At the r2SCAN on HSE06 geometries level, the vacancy–Mg complex (V_O–Mg_Al) in sapphire (alumina) (q = 0, S = 1/2, approximately C1 symmetry) shows a total aluminum spin population of 0.51 electrons, a total magnesium spin population of 0.17 electrons and a total oxygen spin population of 0.32 electrons.